Computed values

According to hybrid DFT (HSE06), Ag1 In1 Se1 Te1 (I2<sub>1</sub>2<sub>1</sub>2<sub>1</sub>) has a calculated E<sub>g</sub> (direct) of 0.95 eV, a calculated E<sub>g</sub>^SOC of 0.77 eV and a calculated smallest same-k valence-to-conduction gap with SOC of 0.77 eV.
According to DFT (r2SCAN), Co1 Rh1 Ti4 (P4/mmm) has a Fermi-level density of states of 0.60 per eV per atom.
At the DFT (r2SCAN) level, Ni5 Pt6 (P1) shows a magnitude of the spin contribution to the nickel magnetic moment in the presence of SOC of 0.97 Bohr magnetons, a magnitude of the spin contribution to the platinum magnetic moment in the presence of SOC of 0.32 Bohr magnetons and a total spin magnetization with SOC of 6.31 μB per formula unit.
At the r2SCAN+rVV10 level, Cl3 I3 K1 Ta1 (R3m) shows a shortest Ta–Cl bond length of 2.36 Å, a shortest Ta–I bond length of 2.75 Å and a shortest K–Cl bond length of 3.43 Å.
According to r2SCAN+U, Ce1 Cl8 Rb1 Zn2 (R-3) has a calculated E<sub>g</sub> (direct) of 2.15 eV.
According to hybrid DFT (HSE06), Mg1 S5 Zn4 (P3m1) has a calculated E<sub>g</sub> (direct) of 3.45 eV and a calculated E<sub>g</sub>^SOC of 3.43 eV.
According to DFT (r2SCAN), Ba1 O8 P2 Pu1 (C2/m) has a volume of 15 Å³/atom.
At the DFT (r2SCAN) level, Ge1 Pt2 Sb1 Sr1 (P2<sub>1</sub>/m) shows a reflectivity for light of wavelength 450 nm of 42 %, a reflectivity for light of wavelength 550 nm of 55 %, a reflectivity for light of wavelength 633 nm of 60 % and a reflectivity for light of wavelength 650 nm of 61 %.
According to hybrid DFT (HSE06), Ce3 K3 Pu1 S8 (R-3m) has a calculated E<sub>g</sub> (direct) of 1.23 eV.
According to r2SCAN+rVV10, As6 Ba3 La2 U1 (C2/m) has an average QTAIM charge of Ba of 1.31 e, an average QTAIM charge of La of 1.68 e, an average QTAIM charge of U of 1.75 e and an average QTAIM charge of As of -1.51 e.
At the r2SCAN+rVV10 level, SrPbSiS4 (P21/m) shows a pressure derivative of the band gap of -48.1 meV/GPa, a calculated dE_g/d ln V of 1.86 eV, a calculated volume deformation potential of the minimum direct band gap of 0.66 eV and a bulk modulus (K) of 38.7 GPa.
At the DFT (r2SCAN) level, Ag9 In1 Zn2 (P4/mmm) shows an interband ε<sub>2</sub> at 0.5 eV of 94, an interband ε<sub>2</sub> at 0.75 eV of 31, an interband ε<sub>2</sub> at 1 eV of 13, an interband ε<sub>2</sub> at 1.25 eV of 6.8, an interband ε<sub>2</sub> at 1.5 eV of 6.0 and an interband ε<sub>2</sub> at 2 eV of 7.4.
According to DFT (r2SCAN), Cu12GeSi3 (P4/mmm) has a Si 3p orbital occupancy per atom of 3.4 and a centroid of the occupied Si 3p PDOS (E<sub>F</sub> = 0) of -4.50 eV.
According to DFT (r2SCAN), Ga1 Ru1 Y2 (P4/mmm) has a zz component of the Y electric-field-gradient tensor in its principal axis system of 3.96 ×10²¹ V/m², a (V<sub>xx</sub> − V<sub>yy</sub>)/V<sub>zz</sub> at the Y site of 0.36, a zz component of the Ru electric-field-gradient tensor in its principal axis system of -1.56 ×10²¹ V/m², a (V<sub>xx</sub> − V<sub>yy</sub>)/V<sub>zz</sub> at the Ru site of 0.00, an absolute value of eQV_zz/h at the ruthenium nucleus of 17.3 MHz and a frequency of the uppermost Ru NQR line of 5.20 MHz.
At the DFT (r2SCAN) level, Ag1 Al2 Cu2 (P4/mbm) shows a mean Bader atomic volume of copper of 17.6 Å³, a mean Bader atomic volume of silver of 18.2 Å³ and a mean Bader atomic volume of aluminum of 8.8 Å³.
At the DFT (r2SCAN) level, FeCu2 (I4/mmm) shows a real part of the relative permittivity at 633 nm of -4.7 and an imaginary part of the dielectric function at 633 nm of 10.
At the DFT (r2SCAN) level, NaBrO2 (P21/c) shows an energy offset between the first and second valence bands of 0.00 eV.
According to r2SCAN shifted to the HSE06 gap with spin–orbit coupling, Mg1 O5 Sr1 U1 (C2/c) has a refractive index extrapolated to infinite wavelength of 1.87, an electronic dielectric constant of 3.50, a n at 589 nm of 1.91, a Δn (long-wavelength limit) of 0.041, a birefringence value (Δn) at λ = 589 nm of 0.035 and a V-number of 30.
According to DFT (r2SCAN), Ce1 Ge2 O7 Sr1 (C2) has a formation energy of -2.6 eV atom⁻¹.
According to r2SCAN+rVV10, C<sub>10</sub>H<sub>12</sub>Cl<sub>2</sub>N<sub>2</sub>Si (C2/c) has an energy offset between the first and second valence bands of 0.00 eV.
At the DFT (r2SCAN) level, C1 La1 Mo1 Si2 W1 (Pmmm) shows a N(E<sub>F</sub>) including spin-orbit coupling of 0.40 per eV per atom.
According to r2SCAN+rVV10, Br1 I1 Li1 Tl1 (P6<sub>3</sub>mc) has a volume of 35 Å³/atom.
At the DFT (r2SCAN) level, Co1 Ga1 La3 S7 (P6<sub>3</sub>) shows a DOS effective mass m<sub>d</sub>* of the conduction band of 10 m_0, a N<sub>c</sub> at room temperature of 8.2e+20 per cm³, a ΔE to next CB (same spin) of 0.00 eV, a hole effective mass of 3.8 m_0, a hole density-of-states effective mass of 3.1 m_0 and a hole effective density of states (Nv) at room temperature of 1.4e+20 per cm³.
At the hybrid DFT (HSE06) level, gadolinium tritelluride (Cmcm) shows a calculated E<sub>g</sub> of 0.0 eV.